First-principles data

Calculations on a B0.5Mg0.5O0.91N0.23 gate dielectric on 4H-SiC with r2SCAN with hybrid band edges (remark: a learned potential made the glass) yield a hole barrier of 2.669 eV.
With r2SCAN with HSE06 band edges, we obtain for an Au2Bi/6H-SiC(0001) stack (remark: this method failed its lab check) an electron barrier of 1.16 eV and a hole barrier of 1.75 eV.
As measured, Pd on Al2O3 has a work of adhesion of 0.477 J/m² (polycrystal, liquid metal). With r2SCAN+rVV10, we obtain for a film of Pd(001) on corundum-type Al2O3(11−20) (remark: this method failed a lab check: a work of adhesion's change between two substrates) a work of separation of 1.38 J/m², a work of adhesion (at most twice the metal's surface energy) of 1.38 J/m² and a contact angle of 110 degrees.
Calculations on the crystalline Lu3Hf–Al2O3 interface, with 2 O/nm² at the interface with r2SCAN (remark: a learned potential made the glass; this method failed its lab check) yield an effective work function of 3.531 eV.
With r2SCAN+rVV10 with HSE06 band edges, we obtain for MoS2/PbI2 bilayer (remark: this method failed a lab check: barrier for holes) a hole barrier from the lower sheet into the upper of -0.559 eV.
Calculations on the crystalline MoRu–Al2O3 interface, with 4.5 O/nm² at the interface with r2SCAN (remark: a learned potential made the glass; this method failed its lab check) yield an effective work function of 4.874 eV.
Calculations on a F-43m CuBr(110)/P-4m2 InGaP2(100) [zincblende (110)] junction, coincidence cell 3 with r2SCAN+rVV10 yield a work of separation of 0.70 J/m², a shortest distance across of 2.14 Å and an interface dipole of 0.23 eV.
With r2SCAN with HSE06 band edges, we obtain for a Fe/SiGe(001) stack an electron barrier of 0.68 eV and a hole barrier of 0.36 eV.
As measured, the interface of Si with ZnS has a valence band offset of 0.7 eV (in size, (111) face). Calculations on the F-43m ZnS(110)/Fd-3m Si(110) heterointerface, coincidence cell 2 with HSE06 (remark: this method missed its lab check) yield a valence offset (film less substrate) of -1.81 eV and a conduction offset (film less substrate) of 0.46 eV.
Calculations on a Nb3Ge/ZnSe(110) stack with r2SCAN yield an interface energy of 0.53 J/m².
Calculations on the Pa-3 MgSe2(100)/P4_2/mnm MgH2(100) heterointerface with r2SCAN+rVV10 with HSE06 band edges yield a valence offset (film less substrate) of 1.98 eV and a conduction offset (film less substrate) of -0.24 eV.
Calculations on In0.4375Al0.3125Ga0.25P/GaAs on GaAs0.75P0.25(001) with HSE06 + SOC yield an electron barrier from the first layer into the second of -0.143 eV, a hole barrier from the first layer into the second of -0.680 eV, a computed first layer's gap of 2.184 eV and a computed second layer's gap of 1.361 eV.